{"compound": "short-circuited metal-ferroelectric-metal capacitor with (001)-oriented Pca21 Hf0.5Zr0.5O2 and RuAl(110) electrodes", "system": "8 cation planes thick, ordered alloy, CsCl-type RuAl strained to fit the film, abrupt single-domain model, polarization counted from cubic fluorite, polarized from bottom to top, with one O moved from the film's outermost layer into the electrode at the top interface, one per 79 Å², neutral cell", "method": "RPBE on r2SCAN+rVV10 geometries", "remark": "not checked against measurements; an unfinished lab check has two electrodes in the wrong order", "energy to move that O into the electrode [eV]": 2.54}
{"compound": "reaction Ru(tmm)(CO)3* + O* → Ru(tmm)(CO)2* + CO2* on Ru(0001) precovered with 5.0 O per nm²", "system": "1.59 nm² cell, tmm: trimethylenemethane", "method": "rev-vdW-DF2", "remark": "this method missed its lab check on clean surfaces' barriers", "activation barrier from the separately adsorbed reactants [eV]": 1.34}
{"compound": "Ge_Al at the 180° (11-20) domain wall in wurtzite AlN", "system": "armchair 180° wall, charge state +1, A = 107 Å² per defect, wall moved as a whole and held flat", "method": "r2SCAN+rVV10", "remark": "not checked against measurements; uncorrected for its images' field, which can attract the wall", "barrier for the wall to step through the defect (easier direction) [eV]": 2.264, "barrier for the wall to step through the defect (harder direction) [eV]": 2.264, "highest overall climb for the wall to pass the defect (easier direction) [eV]": 2.347, "highest overall climb for the wall to pass the defect (harder direction) [eV]": 2.347}
{"compound": "gas-phase dissociative ionization e⁻ + InCpMe → InCp + CH3⁺ + 2 e⁻", "method": "PBE0-D3(BJ)//ωB97X-D3(BJ)", "remark": "not checked against measurements", "thermochemical threshold energy at 0 K [eV]": 10.22}
{"compound": "dehydrated amorphous SiO2 with strained, exposed Si sites and 1.4 free OH/nm²", "system": "surface Si atom (bonded to H and 3 O; 1.3 Å below the adsorbate-free surface's top heavy atom) beside reacted SiHCl3 (split into Cl3Si (on O) and H (on Si)), coverage 0.69 × 10¹⁴ cm⁻²", "method": "r2SCAN+rVV10", "remark": "one small patch, and a learned potential made the glass; the surface is metastable, as it has a lower form; other products may be lower", "bond length Si-H [Å]": 1.46, "shortest bond length Si-O [Å]": 1.63, "longest bond length Si-O [Å]": 1.65}
{"compound": "clean tungsten (110) surface", "system": "reaction SiH3(NSi2H6) → SiH2(NSi2H6)* + H* at a full inhibitor layer of (dimethylamino)trimethylsilane (bound by SiMe3(NMe2) → SiC5H14N* + ½ H2; 2.0 per nm²), 1.48 nm² surface unit cell, gas-phase pressure of 10 Pa", "method": "transition-state theory on rev-vdW-DF2//r2SCAN+rVV10", "remark": "not checked against measurements; the inhibitors move aside, over an unknown barrier; with estimated vibrations", "log10 of the reverse rate constant in s⁻¹ (250 °C)": 10.1, "log10 of the reaction probability per collision (250 °C)": 0.0}
{"compound": "amorphous HfO2 with 6.7 OH/nm²", "system": "tricarbonyl(trimethylenemethane)ruthenium adsorbed on a full inhibitor layer of acetylacetone (enol) (bound by Hacac + OH* → C5H7O2* + H2O; 3.3 per nm²), less one molecule per cell,, 1.19 nm² supercell", "method": "r2SCAN+rVV10", "remark": "one patch of a glass that a learned potential made", "shortest distance from the molecule's O to the surface's H [Å]": 2.30, "height of the precursor's Ru above the undisturbed layer's top heavy atom [Å]": 1.5, "net Bader charge of the adsorbed molecule [e]": -0.02}
{"compound": "electron-induced heterolytic cleavage of gas-phase LuI into the Lu cation and the I anion", "method": "r2SCAN-D4//ωB97X-D3(BJ)", "remark": "not checked against measurements", "thermochemical threshold energy at 0 K [eV]": 6.72}
{"compound": "amorphous In-Ga oxide (In:Ga = 3:1)", "system": "Ga atom (bonded to 4 O at 1.81 to 1.91 Å) (the higher in coupling of 2 such), defect-free, quenched sample 2", "method": "HSE06 on r2SCAN geometries", "remark": "such values missed their lab check; a learned potential made the glass", "quadrupole coupling C_Q of ⁷¹Ga [MHz]": 20.9}
{"compound": "2 RuCl4 (g) + 14 SiH2I2 (g) → Ru2Si3 (s) + 7 SiI4 (g) + 4 SiCl2 (g) + 14 H2 (g)", "method": "ωB97M-V with measured sublimation enthalpies and rev-vdW-DF2's formation energy of the solid", "remark": "this method missed its lab check", "reaction enthalpy at 298 K [eV]": -9.62}
{"compound": "Ba-substituted perovskite SrHfO3 (2 Ba on Sr sites per 8 formula units)", "system": "single quasirandom supercell, fully relaxed at zero pressure, P21/m phase, pseudocubic lattice parameters a ≤ b ≤ c", "method": "r2SCAN+rVV10", "remark": "this method missed its lab check", "soft-mode frequency along a [cm-1]": 128, "soft-mode frequency along b [cm-1]": 121, "soft-mode frequency along c [cm-1]": 211, "soft-mode share of the ionic permittivity along a": 0.20, "soft-mode share of the ionic permittivity along b": 0.14, "soft-mode share of the ionic permittivity along c": 0.32}
{"compound": "amorphous MoO3 with an OH density of 4.1 nm⁻², as a model of native Mo oxide", "system": "reaction OH* + BuSH → SBu* + H2O (BuSH = butanethiol), 1.46 nm² supercell", "method": "r2SCAN+rVV10", "remark": "one patch of a glass that a learned potential made", "length of the new Mo-S bond in the product [Å]": 2.34}